Calculated properties

LiZrRuBi in F-43m, no. 216 was studied in hybrid DFT (HSE06), where its cell volume per atom equals 17.1 Å³/atom.

Within hybrid DFT (HSE06), HgScAu2Si2 in Amm2 is found to have a density of states N(E) averaged over approximately E_F ± 0.4 eV of 0.236 states/eV per atom.